Q: What does PET-OMat-S (machine-learned potential) give for tetragonal Zn₄RbAs₃ [P4/mmm, No. 123] ((001) plane strained biaxially by -1.5%)?
A: The strain energy E_s is 2.248 meV per atom and the mean in-plane stress σ_∥ (positive = tensile) is -0.980 GPa.

Task: estimate the MACE-MPA-0 (machine-learned potential) result for 4H-SiC [P6₃mc, No. 186] (+1% [112̄0] uniaxial strain).
Answer: strain energy E_s 1.340 meV per atom and applied uniaxial stress (σ > 0 for tension) 4.053 GPa

Q: What does SevenNet-l3i5 (machine-learned potential) give for a free-standing 2D crystal of SnAsSe₃ (uniaxially strained in-plane by +4.8%, normal to a shortest lattice vector, remaining dimensions unchanged)?
A: The strain energy E_s is 5.698 meV per atom and the 2D uniaxial stress σ (positive in tension) is 0.852 N/m.

Q: What does r2SCAN give for monoclinic Sn₂Ni₂CuAg₃ [Pm, No. 6] (-1% [001] uniaxial strain)?
A: The strain energy E_s is 0.575 meV per atom and the applied uniaxial stress (σ > 0 for tension) is -0.973 GPa.

Task: estimate the PBEsol result for orthorhombic TaPb₂ScO₆ [Pmm2, No. 25] ((001) in-plane biaxial strain of +2%, no out-of-plane cell relaxation).
Answer: strain energy E_s 10.86 meV per atom and mean in-plane stress σ_∥ (positive = tensile) 6.490 GPa

Task: estimate the PBEsol result for hexagonal Sn₆Re₆Lu [P6/mmm, No. 191] ((0001) in-plane biaxial strain of +2.4%, no out-of-plane cell relaxation) (remark: doubtful).
Answer: strain energy E_s 28.68 meV per atom

Task: estimate the rigid-ion Morse (force field) result for SnGeO4 [Cmmm] (+3% biaxial strain in the (001) plane).
Answer: strain energy E_s 26.26 meV per atom and mean in-plane stress σ_∥ (positive = tensile) 12.45 GPa

Q: What does PBEsol give for calcite-type VBO₃ ((0001) plane strained biaxially by +2.4%) (remark: doubtful)?
A: The strain energy E_s is 12.61 meV per atom.

Task: estimate the Stillinger-Weber (force field) result for trigonal Cd₄SSe₂Te [P3m1, No. 156] ((0001) plane strained biaxially by -1%).
Answer: strain energy E_s 1.839 meV per atom and mean in-plane stress σ_∥ (positive = tensile) -1.050 GPa

Task: estimate the MACE-MPA-0 (machine-learned potential) result for rhombohedral Pb₅S₃Te₂ [R3̄m, No. 166] ((0001) plane strained biaxially by -1.6%).
Answer: strain energy E_s 2.931 meV per atom and mean in-plane stress σ_∥ (positive = tensile) -0.968 GPa

Task: estimate the PBEsol result for SnSi4C [P3m1] (-1.6% biaxial strain in the (0001) plane) (remark: doubtful).
Answer: strain energy E_s 2.511 meV per atom

Task: estimate the PET-OMat-S (machine-learned potential) result for Ga2AlPAs2 [Imm2] (+1% biaxial strain in the (001) plane, other dimensions held).
Answer: strain energy E_s 2.138 meV per atom and mean in-plane stress σ_∥ (positive = tensile) 1.473 GPa